Calculated properties

Formula & Space group & System & Functional & Remark & Result & experiment \\
\hline
(010)-oriented Mn$_{2}$Rh$_{3}$Si surface & Cmmm, #65 & 6.3 Å film & PBEsol & - & density of states within about 0.2 eV of the Fermi level 0.774 states/eV per atom; spin polarisation near the Fermi level 17.47 %; largest spin moment on one atom 3.949 μB & - \\
(100)-oriented KNaGdTaO$_{5}$ surface & P4/nmm, #129 & 11.3 Å film & PBEsol & - & largest spin moment on one atom 6.876 μB & - \\
Rb$_{2}$CuF$_{5}$ & P4/mmm, #123 & substitutional Cl impurity at the F site (5-fold site), 1 in 20 & r²SCAN+D4 & - & theoretical widest gap near the Fermi level 4.035 eV; theoretical gap between filled and empty levels 0.716 eV & - \\
24R-silicon carbide & - & - & LDA & - & theoretical widest gap near the Fermi level 1.753 eV; theoretical gap between filled and empty levels 1.753 eV & band gap = 2.73 eV (24R) \\
(010)-oriented K$_{2}$TlBr$_{3}$ surface & Immm, #71 & 16.3 Å film & TASK & - & ionization energy 5.91 eV & - \\
Ga$_{2}$PSb & P1, #1 & substitutional Cd impurity at the Ga site (site 4 of 6), 1 in 12 & r²SCAN & - & lattice constant a 4.094 Å; lattice constant b 7.166 Å; lattice constant c 10.85 Å; mean distance from the doped site to its 4 nearest neighbours 2.614 Å; change in volume per atom 1.469 % & - \\
Ti3Ru & Fm-3m & (110) surface, 6.6 Å film & r²SCAN & - & surface energy 2.13 J/m2 & - \\
CuGe & P63/mmc & (11-20) surface, 11.3 Å film & PBEsol & - & theoretical band gap 0.00 eV & - \\
(010)-oriented AgHg$_{2}$InS$_{4}$ surface & Cm, #8 & 8.2 Å film & PET-MAD-S 1.6+D3(BJ) (machine-learned potential) & - & surface energy 0.39 J/m2 & - \\
Ag$_{2}$HgGeTe$_{3}$S & P1, #1 & - & LDA & doubtful: it includes the strain energy of another functional's geometry & formation energy -0.07 eV/atom & - \\
Fe3NiGa12 & Amm2 & - & HSE06 & - & theoretical band gap 0.00 eV & - \\
Sr$_{2}$Bi$_{2}$O$_{2}$Te$_{3}$ & C2/m, #12 & neutral vacant Te site (4-fold site), 27-atom cell & r²SCAN & - & mean outward shift of the defect site's first shell of neighbours -0.291 Å; largest shift of a host atom 0.432 Å & - \\
CaRh$_{3}$Ga$_{2}$ & P6/mmm, #191 & substitutional Pb impurity at the Ga site, 1 in 12 & PBEsol & - & substitution energy 1.67 eV & - \\
AlB$_{3}$P$_{2}$As$_{2}$ & P3m1, #156 & - & r²SCAN+D4 & - & density of states within about 0.4 eV of the Fermi level 0.119 states/eV per atom & - \\
(100)-oriented BaPtGa$_{3}$ surface & I4mm, #107 & 8.9 Å film & HSE06 & - & work function 3.51 eV & - \\
(101)-oriented Sc$_{3}$Au$_{2}$Cu surface & P4/mmm, #123 & 12.6 Å film & HSE06 & doubtful: it includes the strain energy of another functional's geometry & surface energy 1.53 J/m2 & - \\
Ba$_{3}$SrNb$_{2}$O$_{9}$ & P$\bar{3}$m1, #164 & - & HSE06 & - & lattice constant a 5.929 Å; lattice constant c 7.705 Å & - \\
(10$\bar{1}$0)-oriented ErCuAl surface & P$\bar{6}$2m, #189 & 6.0 Å film & PBEsol & - & mean distance to the nearest neighbour 2.627 Å; distance between the film's outermost nuclei 4.865 Å; shortest distance between two atoms 2.525 Å & - \\
(100)-oriented CeTiGe surface & P4/nmm, #129 & 8.0 Å film & PBEsol+SOC & - & density of states within about 0.2 eV of the Fermi level 2.847 states/eV per atom; largest spin moment on one atom 0.940 μB; largest orbital moment on one atom, in size 0.852 μB & - \\
Hf$_{4}$TaC$_{5}$ & R$\bar{3}$m, #166 & neutral Ta on the Hf site (site 1 of 2), 30-atom cell, from the pure elements & revTPSS & doubtful: it includes the strain energy of another functional's geometry & formation energy 0.61 eV & - \\
PtPd$_{9}$Sn$_{2}$ & P4/mmm, #123 & substitutional In impurity at the Sn site, 1 in 4 & r²SCAN & - & density of states within about 0.4 eV of the Fermi level 0.876 states/eV per atom & - \\
Ti2Nb5Mo & I4/mmm & - & HSE06 & - & density of states within about 0.4 eV of the Fermi level 1.113 states/eV per atom & - \\
SbSe$_{2}$ & - & neutral Sb on the Se site in a sheet, 48-atom cell, Se-rich & HSE06 & doubtful: it includes the strain energy of another functional's geometry & formation energy -0.96 eV & - \\
(11$\bar{2}$0)-oriented Co$_{2}$PtNiCu$_{4}$ surface & P3m1, #156 & 3.8 Å film & HISS & doubtful: it includes the strain energy of another functional's geometry & surface energy 1.43 J/m2 & - \\